Calculated properties

| compound | space group | case | method | remark | result |
|---|---|---|---|---|---|
| ZrSi2 (zirconium silicide) | C2/c | tin dopant on a zirconium site, 1-in-10 replacement | HSE06 hybrid DFT | - | mean density of states in a window of roughly ±0.4 eV centred on EF 0.184 states/eV per atom |
| intermetallic Sr4CaAl9 | R-3m | neutral calcium antisite on the strontium site (14-fold site), 28-atom supercell | r2SCAN meta-GGA | - | average outward relaxation of the first-neighbor shell around the defect -0.037 Å; largest host-atom relaxation distance 0.138 Å |
| Sn3GeS3Se5 | P3m1 | chromium dopant on a tin site (site 2 of 3), 1-in-12 replacement | r2SCAN meta-GGA | doubtful: it includes the strain energy of another functional's geometry | ΔE_sub -0.35 eV |
| Ca2NBr | R-3m | (11-20) face, 5.5 Å thick film | r2SCAN meta-GGA | - | surface formation energy 1.00 J/m2 |
| inverse Heusler Fe2NiGa | - | (110) face, 4.0 Å thick film | DFT (PBEsol) | - | surface formation energy 2.15 J/m2 |
| intermetallic RhSn2 | Fm-3m | - | vdW-DF3-opt1 | - | mean density of states in a window of roughly ±0.2 eV centred on EF 0.408 states/eV per atom; average vF 7.998 10⁵ m/s |
| CaMnRhP2 (calcium manganese rhodium phosphide) | I-4m2 | - | DFT (PBEsol) | - | V/N 14.9 Å³/atom |
| Fe6Co2PdPtNi2 | Cm | - | EAM (force field) | - | incompressibility 148 GPa |
| BaPdO3 (barium palladium oxide) | P6_3mc | (10-10) face, 19.6 Å thick film | HSE06 hybrid DFT | - | E_vac − E_VBM 4.92 eV |
| NaLi3H12Si8O24 | P1 | - | MACE-MPA-0 (machine-learned potential) | - | G_VRH 26.52 GPa; isotropic Young's modulus in the Voigt–Reuss–Hill (VRH) scheme 63.05 GPa; Γ-point frequency of the computational cell's topmost phonon branch 3552 cm⁻¹; ΔE_mix vs. Fdd2 NaH3Si2O6 and Fdd2 LiH3Si2O6 0.192 meV atom⁻¹; Poisson's ratio from the Hill-averaged bulk and shear moduli 0.189; longitudinal sound speed in the polycrystalline material 5.692 km s⁻¹ |
| intermetallic Lu2HfIn5 | Cmmm | - | DFT (PBEsol) | - | mean density of states in a window of roughly ±0.4 eV centred on EF 0.625 states/eV per atom; G_VRH 38.71 GPa; isotropic Young's modulus in the Voigt–Reuss–Hill (VRH) scheme 98.95 GPa; Γ-point frequency of the computational cell's topmost phonon branch 154.0 cm⁻¹; ΔE_mix vs. Cmmm Lu3In5 and Cmmm Hf3In5 14.33 meV atom⁻¹; Poisson's ratio from the Hill-averaged bulk and shear moduli 0.278 |
| MgSnF6 | R-3 | (11-20) surface, 13.3 Å film | HSE12 | - | E_vac − E_VBM 11.65 eV |